vdW-DF-cx run on InGa5AlAs7 (#160), neutral Ga vacancy (site 1 of 5), pure-element reservoirs, 42-atom supercell (remark: doubtful: it includes the strain energy of another functional's geometry) finished: formation energy = 3.2 eV